- AuBiOTe (P4/nmm): optB88-vdW DOS within ~0.2 eV of EF 0.071 states/eV per atom
- TiRu3 (P63/mmc): PBEsol DOS within ~0.2 eV of EF 1.145 states/eV per atom, G_VRH 97.19 GPa, VRH Young's modulus 260.8 GPa, elastic constant C11 390.9 GPa, elastic constant C12 224.4 GPa, elastic constant C13 195.8 GPa